clean (0001) surface of cobalt, adsorbed product of the step InMe3 → InMe2* + Me*, adsorbed at an areal density of 1.19/nm²
functional: r²SCAN on r²SCAN+rVV10 geometries
remark: the product may have lower forms
Φ_(surface+adsorbate): 4.45 eV

AlF3, recoiling F atom, α-AlF3 structure, bonded to 2 Al, 176-atom cell at 0 K, kicked about 3° off [10-10], 49° from pointing at a bonded neighbour, on a line that passes 0.3 Å from the F atom 5.0 Å ahead
functional: r²SCAN molecular dynamics
remark: not checked against measurements
excess energy of the relaxed damaged cell over the undamaged cell following a recoil of 29.7 eV: 5.39 eV

short-circuited RhAl(001)/Ga0.67Sc0.33N(0001)/RhAl(001) capacitor with a wurtzite film and Rh-terminated electrodes, 8 cation planes thick, ordered alloy with zigzag chains of the rarer cation, CsCl-type RhAl strained to fit the film, abrupt single-domain model, at the interface that the polarization points toward
functional: r²SCAN+rVV10
remark: not checked against measurements
interplanar distance from the film's interfacial cation layer to the nearest electrode plane: 2.06 Å
first-layer buckling of the electrode: 0.16 Å
Bader charge summed over the near half of the electrode, per interface area: -2.48 e/nm²
average Bader charge of the film's outermost N atoms: -1.62 e
max. height of film N above the film's terminating cation layer: -0.36 Å

a-Si3N4 with NH2 and NH surface densities of 4.3 and 4.3 nm⁻², band of the antisymmetric N-H stretch of weakly hydrogen-bonded NH2 bonded to Si (one mode per cell) at the reacting site after the step N-H* + SiMe3(NMe2) → N-SiMe3* + HNMe2, slab model with a cell area of 1.2 nm²
functional: DFT-PBEsol
remark: one small patch, and a learned potential made the glass; the product may have lower forms
average length of the stretching bonds: 1.027 Å

elementary step Al(CH3)3F* → Al(CH3)2F* + CH3* on RuAl(110) with mixed Al/Ru termination
functional: rev-vdW-DF2
length of the breaking Al-C bond in the transition state: 2.77 Å
rigid-slab imaginary frequency at the first-order saddle point, given as a positive number: 61 cm⁻¹
transition-state net Bader charge of the adsorbate: -0.53 e
ΔZPE‡ (forward): 0.00 eV

ferroelectric orthorhombic hafnium oxide, pair made of magnesium incorporated on the hafnium sublattice and lanthanum incorporated on the hafnium sublattice, charge 0, spin 1/2, about C1 symmetry, nucleus: Hf with 7 O at 2.03 to 2.26 Å, 2.11 Å from the atom with the most spin
functional: DD-PBE0 on HSE06 geometries
remark: the electron may be partly the host's own; the isotropic part lacks core polarization
A_iso(¹⁷⁷Hf): -19.9 MHz
¹⁷⁷Hf dipolar HFC A_dip (A∥ = A_iso + 2A_dip): -0.72 MHz

the reaction Al(acac)* → Al* + acac* on Al-terminated NiAl(100), acac: acetylacetonate
functional: RPBE//rev-vdW-DF2
remark: this method puts whole depositions too far uphill
reaction energy at infinite separation of the adsorbed species: -0.70 eV

bare (010) face of beta-Ga2O3, reacted H2S (split into SH (on Ga) and H (on O)), adsorbed at an areal density of 0.73/nm²
functional: r²SCAN on r²SCAN+rVV10 geometries
remark: the surface is metastable, as it has a lower form; other products may be lower
vacuum-level shift upon adsorption (vs. the adsorbate-free surface): -0.32 eV

Si3N4 on Si(001), Si atom (bonded to 4 Si at 2.36 to 2.60 Å; 2.2 Å from the defect's centre; 7.9 Å into the Si from the other interface) at a Si vacancy (charge -2; 9.3 Å into the Si from the interface) in a stack
functional: PBEsol ΔSCF on HSE06 geometries
remark: atoms' shifts narrowly missed their lab check; one small model of the interface; the frozen core made Si's shifts 12% too large in test molecules
silicon 2p core-electron binding energy relative to its average inside the Si with the defect absent: -0.77 eV
initial-state term of the Si 2p XPS chemical shift, measured from the mean peak position within the Si layer of the defect-free model: -0.60 eV
Si 2p XPS shift, screening part (ref. average peak position inside defect-free silicon): -0.17 eV

wurtzite GaN in P63mc, Li on Ga's site next to Sc on Ga's site, net spin 1 μB at charge -1 and 0 μB at charge -2
functional: HISS
remark: such values missed their lab check
structural relaxation energy of the q = -1 state from the atomic positions of the q = -2 state: 0.81 eV
Huang–Rhys factor in charge state -1, starting from the geometry of charge state -2: 19
effective mode energy in charge state -1, one-dimensional -1/-2 configuration coordinate: 39 meV
structural relaxation energy of the q = -2 state from the atomic positions of the q = -1 state: 0.90 eV
Huang–Rhys factor in charge state -2, starting from the geometry of charge state -1: 19
effective mode energy in charge state -2, one-dimensional -1/-2 configuration coordinate: 44 meV

*CH3CH(CH3)OH → *CH3C(CH3)OH + *H on Mo(110) predosed with iodine to 5.3 atoms nm⁻², periodic surface cell of 1.12 square nanometres
functional: harmonic transition-state theory on RPBE//rev-vdW-DF2
remark: the layer rearranges into a higher form than its reference, and a lower one may exist; may be too fast, as any rise to the separated fragments isn't counted
log10 γ (reaction probability per gas-phase collision with the surface, no blocking by the layer, 300 °C): -26.1

initially bare Si(100), with buckled dimers (p(2×2)), after adsorbing 10.2 I per nm², reaction 1/2 I2(g) → I(surface), 1.18 nm² cell
functional: rev-vdW-DF2//r²SCAN+rVV10
remark: r2SCAN+rVV10 missed its lab check on metals; a rebuilt layer, which a real surface needn't reach
avg. reaction energy, zero to current coverage: -1.19 eV
ΔEr averaged over the coverage interval starting at 8.5 nm⁻² and ending at this coverage: -0.48 eV

GaAs (gallium arsenide), pair made of hydrogen at an interstitial site and sulfur incorporated on the arsenic sublattice, charge +1, spin 1/2, about C3v symmetry, nucleus: H with 1 S at 1.60 Å and 1 Ga at 1.76 Å, part of the defect, 1.6 Å from the atom with the most spin
functional: DFT-HSE06
remark: this charge is never the stable one
¹H principal hyperfine coupling constant (smallest in magnitude): 170 MHz
¹H A-tensor principal component of second-largest magnitude: 170 MHz
largest-magnitude principal value of the ¹H hyperfine tensor: 222 MHz

threefold-coordinated N with a dangling bond (bonded to two Si and one Ga) near Si3N4/Al0.25Ga0.75N interfaces on polar Al0.25Ga0.75N faces, 1.4 Å into amorphous Si3N4 from interface 1 (metal-polar Al0.25Ga0.75N(0001)/Si3N4)
functional: DFT-HSE06
remark: one site in one model; the carrier is trapped on other atoms nearby; this method missed its lab check
ε(0/-1) − E_VBM, Al0.25Ga0.75N: 1.43 eV

SiH4 on F-precovered Ru(0001) (11.8 F/nm²), periodic surface cell of 1.02 square nanometres
functional: rev-vdW-DF2
net adsorbate charge (Bader partitioning of the electron density): 0.48 e
adsorbate-induced work function change: -0.22 eV
maximum harmonic vibrational wavenumber of the adsorbate: 2201 cm⁻¹

ordered Hf0.5Zr0.5O2 in Pc, pair made of tantalum incorporated on the hafnium sublattice and lanthanum incorporated on the hafnium sublattice, polar orthorhombic phase, Hf and Zr in alternate (001) planes, charge -1, spin 1/2, about C1 symmetry, nucleus: O with 1 Ta at 2.09 Å, 2 Zr at 2.13 to 2.26 Å and 1 Hf at 2.27 Å, 2.09 Å from the atom with the most spin
functional: PBEsol on HSE06 geometries
a_iso(¹⁷O): 2.03 MHz
¹⁷O anisotropic hfi parameter (A∥ − a)/2: -1.95 MHz
CQ(¹⁷O): -1.57 MHz
local spin population from Voronoi analysis: 0.022 electrons

rutile TiO2 with 2 In for Ti and 1 O vacancy in 24 formula units, lowest arrangement found, stress-free, space group P1, the ideal rutile cell's axes a ≤ b, single domain at 0 K and fixed strain
functional: DFT (LDA)
remark: the same calculation in r2SCAN+rVV10 missed its lab check; the rutile cell can't hold a distortion that may lower it; the cell is polar, so this may be a frozen ferroelectric's response; undoped rutile TiO2 comes out much too soft
static relative permittivity εr (lowest principal value): 96.1
intermediate principal static relative permittivity: 197
largest principal static dielectric constant: 287

reaction Al(CH3CH(CH2)CH3)2(dmap)* → Al(CH3CH(CH2)CH3)2* + dmap* on Al/Cu-terminated θ-CuAl2(101), dmap: 1-dimethylamino-2-propoxide
functional: harmonic transition-state theory on RPBE//rev-vdW-DF2
remark: the surface itself rearranges; DFT didn't follow the whole path
lg(k_fwd/s⁻¹) at 200 °C: 1.9
lg(k_fwd/s⁻¹) at 300 °C: 3.9
lg(k_fwd/s⁻¹) at 400 °C: 5.3
log10 of the backward rate constant in site⁻¹ s⁻¹ at 300 °C and unit coverages: 3.7
log10 of the reactive uptake coefficient per gas-surface collision at T = 300 °C: -16.4

substrate-free film of 10 cation layers cut parallel to (0001) from a wurtzite-type ZnO crystal (P63mc), p(2×2), 1 extra O²⁻ on the + face and 1 O²⁻ vacancies on the − face per 36 Å² cell
functional: r²SCAN+rVV10
remark: not checked against measurements; the relaxation didn't fully converge
relative change in interlayer spacing from the bulk value for cation layers 1 and 2 (layer 1 at the positive face of the polarisation): 0.1 %
relative change in interlayer spacing from the bulk value for cation layers 2 and 3 (layer 1 at the positive face of the polarisation): -0.1 %
relative change in interlayer spacing from the bulk value for cation layers 3 and 4 (layer 1 at the positive face of the polarisation): 0.2 %
relative change in interlayer spacing from the bulk value for cation layers 4 and 5 (layer 1 at the positive face of the polarisation): 0.2 %
relative change in interlayer spacing from the bulk value for cation layers 5 and 6 (layer 1 at the positive face of the polarisation): 0.2 %
relative change in interlayer spacing from the bulk value for cation layers 6 and 7 (layer 1 at the positive face of the polarisation): 0.2 %

amorphous ternary oxide containing indium and gallium in a mole ratio of 3 to 1, O atom (bonded to 2 In and 1 Ga; 3.62 Å from the defect) at an O vacancy holding two H (charge +2; as one H on metal and a hydroxyl; the missing O was bonded to 3 In and 1 Ga; nearest metals Ga at 2.0 Å, In at 2.1 Å, In at 2.2 Å, In at 2.4 Å and In at 3.6 Å)
functional: DFT-r2SCAN
remark: such values missed their lab check; a learned potential made the glass
¹⁷O quadrupole coupling C_Q (eQV_zz/h): 4.13 MHz
electric field gradient asymmetry parameter: 0.15

hydroxylated α-quartz SiO2(0001) (9.7 geminal silanols/nm²), ordered monolayer of the aminosilane C15H36N2Si (O-H* + R-SiMe2(NMe2) → O-SiMe2R* + HNMe2, R = 11-aminoundecyl), surface density 2.44 molecules per nm², 2 in each cell
functional: BEEF-vdW on rev-vdW-DF2 geometries
remark: not checked against measurements
per-molecule reaction energy ΔEr (from the uncoated surface and gaseous reactant, ΔEr < 0 favorable): -1.18 eV

silicon interfacial diffusion at the coincidence-lattice interface of Rh(111) against Al-terminated Al2O3(0001) in its α phase, 3:1 lattice match, 30° rotation, strains of -2.2% and -2.2% in Al2O3
functional: RPBE
remark: the same calculation in r2SCAN missed its lab check; an idealized interface; the cell's two interfaces act on each other across the thin layer
energy of the segregated solute minus that at its most stable site in bulk Rh: -0.47 eV

*N2O → *N2 + *O on Rh(111) predosed with oxygen to 9.9 atoms nm⁻², periodic surface cell of 1.01 square nanometres
functional: harmonic transition-state theory on r²SCAN+rVV10//rev-vdW-DF2
remark: the same calculation in rev-vdW-DF2 missed its lab check on clean surfaces' barriers; the barrier may be far too high, as the path may not begin at the reactant's lowest pose; the layer rearranges into a higher form than its reference, and a lower one may exist; the search may have missed a lower arrangement of the layer; the slab's lower magnetic state isn't used
lg(k_fwd/s⁻¹) at 200 °C: 0.0
lg(k_fwd/s⁻¹) at 300 °C: 1.9
lg(k_fwd/s⁻¹) at 400 °C: 3.2
log10 γ (reaction probability per gas-phase collision with the surface, no blocking by the layer, 300 °C): -9.9

reaction CH* → C* + H* on Al-terminated D023-ZrAl3(110)
functional: harmonic transition-state theory on optB88-vdW//rev-vdW-DF2
remark: the same calculation in rev-vdW-DF2 missed its lab check on barriers; the surface itself rearranges
lg(k_fwd/s⁻¹) at 200 °C: -3.0
lg(k_fwd/s⁻¹) at 300 °C: -0.2
lg(k_fwd/s⁻¹) at 400 °C: 1.8
log10 of the backward rate constant in site⁻¹ s⁻¹ at 300 °C and unit coverages: 4.7

VSi2 in P6222, N migration by the interstitial mechanism, in the fastest direction, within the (001) plane, under 1 bar of N2, as if the solution stayed dilute and no compound formed
functional: r²SCAN+rVV10 + harmonic transition-state theory on rescaled r²SCAN geometries and vibrations
remark: not checked against measurements
base-10 logarithm of the permeability in atoms per meter per second at 100 °C: -15.6
base-10 logarithm of the permeability in atoms per meter per second at 400 °C: -0.9
base-10 logarithm of the permeability in atoms per meter per second at 800 °C: 6.1

interstitial oxygen close to the interface of o-Hf0.5Zr0.5O2(100) with amorphous SiO2, on the amorphous SiO2 side of interface 2 at 0.8 Å, 1 O + 1 Si neighbours in the +2 state and 1 Hf + 2 Si in the -2 state
functional: TASK
remark: one site in one model; the same calculation in HSE06 missed its lab check
effective correlation energy U_eff at charge state 0: 1.61 eV

oxidation of the SiF3-H Si-H bond by H2O2 in F⁻-containing aqueous solution, multi-step oxidation pathway, 3 extra explicit waters, 1 mol L⁻¹ pre-associated etchant
functional: ωB97M-V/C-PCM//B3LYP-D4
remark: this method missed its lab check; no saddle was found, so a constrained structure stands in for it
activation free energy from the separated reactants to the first transition state (Si–O bond formation) at 25 °C: 22.3 kJ mol⁻¹

gas-phase reaction e + TaF4(OH) → TaF3(OH) + F⁺ + 2e
functional: CCSD(T)//ωB97X-D3(BJ)
remark: not checked against measurements
0 K thermochemical limit for the reaction: 23.37 eV

MgO (magnesium oxide), diffusion of interstitial iron, path: the lowest for long-range travel, charge 0
functional: DFT-HSE06
remark: not checked against measurements
E_mig: 0.08 eV

the reaction HfBr4* → HfBr3* + Br* on Hf/N-terminated HfN(100)
functional: rev-vdW-DF2
length of the breaking Hf-Br bond in the transition state: 3.88 Å
rigid-slab imaginary frequency at the first-order saddle point, given as a positive number: 38 cm⁻¹
transition-state net Bader charge of the adsorbate: -1.11 e
ΔZPE‡ (forward): -0.01 eV

substitutional W at the Mo site in a freestanding 2H-MoS2 monolayer under a tensile biaxial strain of 2%
functional: DFT-HSE06
most stable charge state for EF at midgap: 0.00 e
sole stable charge state: 0.00 e

Zr3Al in amorphous form, liquid-quenched, without atomic vibrations
functional: r²SCAN + Kubo-Greenwood on PBEsol geometries
remark: this method missed its lab check on glasses; a learned potential made the glass
ρ_res: 161 μΩ-cm